First-principles data

CuAl2 (space group I4/mcm), added Al atom, having taken the site of one Cu, which it pushed off
functional: PBEsol + dilute-defect thermodynamics
remark: not checked against measurements
effective formation energy at low temperature (stoichiometric crystal): 1.56 eV